Calculated properties

Ni3Ir2Ga3 in Cmmm | r2SCAN meta-GGA | formation enthalpy -0.36 eV/atom